1. atomic F adsorbed on TiN(111), with a full layer of O in the places of the next N, adsorbate surface density 1.08 × 10¹⁸ m⁻²: vdW-DF2 (remark: an idealized termination; a bond of the surface opens) shortest adsorbate–surface F–Ti distance 1.79 Å
2. CH3F adsorbed on the clean C54 TiSi2(001) surface, non-dissociative adsorption, θ = 0.64 nm⁻²: optB88-vdW (remark: the thin slab distorts; the surface is metastable, as it has a lower form) shortest adsorbate–surface F–Ti distance 2.22 Å
3. CHF3 adsorbed on bare rutile TiO2(110), coverage 0.87 per nm², intact: r2SCAN+rVV10 shortest adsorbate–surface F–Ti distance 2.51 Å, maximum change in C–F bond length upon adsorption 0.027 Å, maximum change in C–H bond length upon adsorption -0.003 Å